First-principles data

- Ag2MnNiO4 (C2/c): r2SCAN meta-GGA largest spin moment on one atom 3.720 μB